DFT results

rearranged model of F-containing a-HfO₂ with HF adsorbed at an areal density of 0.8 nm⁻², 1.20 nm^2 surface supercell by HSE06//r2SCAN+rVV10 (remark: one patch of a glass that a learned potential made) -> valence band edge of the top half of the slab, referenced to the vacuum level -8.16 eV, LUMO level of the upper half of the slab relative to vacuum -2.77 eV